r2SCAN predicts that monoclinic Ga3Pt9Er2 (space group C2/c) has a shear elastic modulus of 47 GPa and a Young's modulus of 130 GPa.
r2SCAN predicts that hexagonal GaFe (space group P6/mmm) has a shear elastic modulus of 71 GPa and a Young's modulus of 178 GPa.
r2SCAN+rVV10 gives cubic ordered CdSe0.25S0.75 (space group Pm-3m) a shear elastic modulus of 39 GPa and a Young's modulus of 101 GPa.
r2SCAN gives orthorhombic Be2Zn25S26 (space group Imm2) a shear elastic modulus of 34 GPa and a Young's modulus of 89 GPa.
r2SCAN+rVV10 predicts that triclinic Ba9As6O25 (space group P1) has a shear elastic modulus of 38 GPa and a Young's modulus of 98 GPa.
r2SCAN predicts that tetragonal HgRuFe2 (space group P42/mcm) has a shear elastic modulus of 38 GPa and a Young's modulus of 106 GPa.
r2SCAN+U+rVV10 gives triclinic Fe15O16 (space group P-1) a shear elastic modulus of 56 GPa and a Young's modulus of 149 GPa.
r2SCAN+U predicts that triclinic LaBi8Fe7B16O48 (space group P-1) has a shear elastic modulus of 60 GPa and a Young's modulus of 156 GPa.
r2SCAN+rVV10 gives monoclinic WNa5SbSe8 (space group C2) a shear elastic modulus of 8 GPa and a Young's modulus of 20 GPa.
r2SCAN predicts that Sc3Mo2Si3 (space group P63/mcm) has a shear elastic modulus of 95 GPa and a Young's modulus of 235 GPa.
r2SCAN gives hexagonal AuNb2TaC2S (space group P-6m2) a shear elastic modulus of 92 GPa and a Young's modulus of 239 GPa.
r2SCAN predicts that tetragonal KBa2O5P (space group I4/mcm) has a shear elastic modulus of 31 GPa and a Young's modulus of 80 GPa.
r2SCAN+rVV10 predicts that monoclinic NbZrSr2Rb4O7N (space group Pc) has a shear elastic modulus of 41 GPa and a Young's modulus of 103 GPa.
r2SCAN+U gives tetragonal MoRh2O6 (space group P42/mnm) a shear elastic modulus of 101 GPa and a Young's modulus of 270 GPa.
r2SCAN predicts that trigonal GeSi35C36 (space group P3m1) has a shear elastic modulus of 201 GPa and a Young's modulus of 466 GPa.
r2SCAN+rVV10 predicts that Li2MgBr4 (space group I4/mmm) has a shear elastic modulus of 20 GPa and a Young's modulus of 49 GPa.